Calculations on a slab model of the tetragonal Hf0.5Zr0.5O2 (110) surface (P42/nmc, free-standing, 6 cation layers) (indexed on a 3.6 × 3.6 × 5.2 Å cell, Hf and Zr in alternate planes, at -1.5% biaxial strain, bare) with r2SCAN+rVV10 (remark: not checked against measurements; it may have no barrier to the lower form; only metastable) yield a mean effective coordination number CN_eff for cation plane 1 from the top surface and its counterpart from the bottom surface of 4.9, a mean effective coordination number CN_eff for cation plane 2 from the top surface and its counterpart from the bottom surface of 6.5 and a mean effective coordination number CN_eff for cation plane 3 from the top surface and its counterpart from the bottom surface of 6.9.
With r2SCAN+rVV10, we obtain for an M-phase (P21/c) ZrO2 (111) film with 5 layers of metal ions and vacuum on both sides (with 1 × (O replaced by 2 Cl) on each face per 49 Å² cell) (remark: not checked against measurements) a cation layer 1 effective coordination number (layers numbered from the higher-vacuum-level side) of 5.8, a cation layer 2 effective coordination number (layers numbered from the higher-vacuum-level side) of 6.6, a cation layer 3 effective coordination number (layers numbered from the higher-vacuum-level side) of 6.7, a cation layer 4 effective coordination number (layers numbered from the higher-vacuum-level side) of 6.7 and a cation layer 5 effective coordination number (layers numbered from the higher-vacuum-level side) of 5.9.
With r2SCAN+rVV10, we obtain for a free-standing (101)-oriented film of polar orthorhombic HfO2 (Pmn21, 6 cation layers thick) (indexed on a 3.4 × 5.1 × 3.8 Å cell, 1×2 cell, with 1 × (O²⁻ added on the positive face and O²⁻ taken off on the negative face) per 52 Å² cell) (remark: not checked against measurements; it may have no barrier to the lower form; only metastable) an effective coordination number in cation layer 1, counted from the positively polarized surface of 5.0, an effective coordination number in cation layer 2, counted from the positively polarized surface of 6.6, an effective coordination number in cation layer 3, counted from the positively polarized surface of 6.7, an effective coordination number in cation layer 4, counted from the positively polarized surface of 6.6, an effective coordination number in cation layer 5, counted from the positively polarized surface of 6.5 and an effective coordination number in cation layer 6, counted from the positively polarized surface of 4.9.